DFT results

* CdHg2Te3 in Imm2, (010) surface, 6.9 Å film: DFT (PBEsol) computed lowest direct band-gap energy E_dir 1.018 eV
* IrCu2Al3 in Cmmm, (1 0 0) facet, 4.2 Å film: DFT (PBE) vacuum work function 4.8 eV